Computed values

formula & symmetry & case & theory & computed band gap E$_g$ [eV] \\
\hline
In$_4$Ge$_2$TeS & I-4 & - & evGW0@r²SCAN & 0.39 \\
NbTaV & Imma & - & hybrid DFT (HSE06) & 0.00 \\
MgCd$_4$Se$_5$ & R3m & ε$_{biax}$ = -1.2% in the (0001) plane & r²SCAN+D3(BJ)-ATM & 1.31 \\
NbNiGe & P4/nmm & on the lattice of ZrNiGe & hybrid DFT (HSE06) & 0.00 \\
Mg$_2$Cu$_3$S$_4$Te & R3m & - & hybrid DFT (HSE06) & 0.00 \\
InGaAlN3 & P63mc & - & RS-DDH & 2.27 \\
Sn2Ge3 & R3m & - & BEEF-vdW & 0.00 \\
Ir3Ge & I4/mcm & - & DFT-PBEsol & 0.00 \\
Ga3Al5P8 & R3m & - & hybrid DFT (HSE06) & 2.22 \\
BeCd$_2$ZnSe$_4$ & R3m & - & DD-r²SCANH & 2.28 \\
TiV$_2$S$_4$Se$_2$ & P-3m1 & at the lattice parameters of TiSn$_2$S$_4$Se$_2$ & hybrid DFT (HSE06) & 0.00 \\
Sr$_3$OSe$_2$ & P-3m1 & - & hybrid DFT (HSE06) & 2.99 \\